First-principles data

A neutral As atom on N's site in AlN(10-10) clean surface (surface supercell of 1.23 nm²) was studied in rev-vdW-DF2//r2SCAN+rVV10 (remark: r2SCAN+rVV10 missed its lab check), where its surface segregation energy from the 6th atomic layer, negative if favorable equals -3.92 eV, its total-energy difference E_2nd layer − E_6th layer equals -1.38 eV and its segregation energy from the sixth to the fourth atomic layer, negative if favourable equals -0.12 eV. Within RPBE//r2SCAN+rVV10, a neutral In atom on Ga's site in bare (110) face of GaAs with −3.0% strain parallel to the surface (surface supercell of 1.27 nm²) (remark: r2SCAN+rVV10 missed its lab check) is found to have a surface segregation energy from the 6th atomic layer, negative if favorable of -0.27 eV, a total-energy difference E_2nd layer − E_6th layer of -0.19 eV, an energy change on moving the atom from the sixth layer to the third layer of 0.00 eV and a segregation energy from the sixth to the fourth atomic layer, negative if favourable of -0.02 eV. Within r2SCAN+rVV10, a neutral B atom on In's site in bare InP(001)(2×4) mixed-dimer surface (surface supercell of 2.77 nm²) (remark: this method missed its lab check) is found to have a surface segregation energy from the 6th atomic layer, negative if favorable of 0.35 eV, a segregation energy from the sixth atomic layer to the second atomic layer (a fourfold site next to two cations) (negative if favourable) of 0.14 eV, a segregation energy from the sixth atomic layer to the second atomic layer (a threefold site next to one cation) (negative if favourable) of 0.01 eV and a segregation energy from the sixth to the fourth atomic layer, negative if favourable of -0.32 eV. Within HSE06-D3(BJ)//r2SCAN+rVV10, a neutral Te atom on As's site in AlAs(110) clean surface (surface supercell of 1.36 nm²) (remark: r2SCAN+rVV10 missed its lab check; its electronic state is in doubt) is found to have a surface segregation energy from the 6th atomic layer, negative if favorable of -0.98 eV, a total-energy difference E_2nd layer − E_6th layer of -0.35 eV, an energy change on moving the atom from the sixth layer to the third layer of -0.39 eV and a segregation energy from the sixth to the fourth atomic layer, negative if favourable of -0.23 eV. A neutral P atom on As's site in InAs(110) clean surface (surface supercell of 1.57 nm²) was studied in RPBE//r2SCAN+rVV10 (remark: r2SCAN+rVV10 missed its lab check), where its surface segregation energy from the 6th atomic layer, negative if favorable equals 0.21 eV, its total-energy difference E_2nd layer − E_6th layer equals 0.00 eV, its energy change on moving the atom from the sixth layer to the third layer equals 0.03 eV and its segregation energy from the sixth to the fourth atomic layer, negative if favourable equals 0.00 eV. A neutral O atom on As's site in AlAs(110) clean surface (surface supercell of 1.36 nm²) was studied in HSE06-D3(BJ)//r2SCAN+rVV10 (remark: r2SCAN+rVV10 missed its lab check; includes a rearrangement of the surface; the dopant has lost some of that site's bonds), where its surface segregation energy from the 6th atomic layer, negative if favorable equals -1.12 eV, its total-energy difference E_2nd layer − E_6th layer equals -0.69 eV, its energy change on moving the atom from the sixth layer to the third layer equals -0.02 eV and its segregation energy from the sixth to the fourth atomic layer, negative if favourable equals 0.12 eV. Within RPBE//r2SCAN+rVV10, a neutral Ga atom on Ge's site in Ge(110) surface with Cl termination (surface supercell of 1.36 nm²) (remark: r2SCAN+rVV10 missed its lab check; includes the strain of a crowded layer) is found to have a surface segregation energy from the 6th atomic layer, negative if favorable of -0.15 eV, a total-energy difference E_2nd layer − E_6th layer of -0.06 eV, an energy change on moving the atom from the sixth layer to the third layer of -0.08 eV, a segregation energy from the sixth to the fourth atomic layer, negative if favourable of -0.10 eV and a surface segregation energy from the sixth layer, with the Cl at the top-layer site going to ½ Cl2 gas (negative if favored) of 0.53 eV. Within rev-vdW-DF2//r2SCAN+rVV10, a neutral Bi atom on P's site in GaP(110) clean surface (surface supercell of 1.25 nm²) (remark: r2SCAN+rVV10 missed its lab check) is found to have a surface segregation energy from the 6th atomic layer, negative if favorable of -1.41 eV, a total-energy difference E_2nd layer − E_6th layer of -0.27 eV, an energy change on moving the atom from the sixth layer to the third layer of -0.19 eV and a segregation energy from the sixth to the fourth atomic layer, negative if favourable of -0.05 eV.